Simulation summary

formula	system	method	remark	adiabatic electron affinity [eV]
gaseous Ga(NHMe)2	name: bis(methylamido)gallium	ωB97M-V//ωB97X-D3(BJ)	not checked against measurements	1.58
gaseous H2CN	name: methaniminyl radical	CCSD(T)//ωB97X-D3(BJ)	-	0.49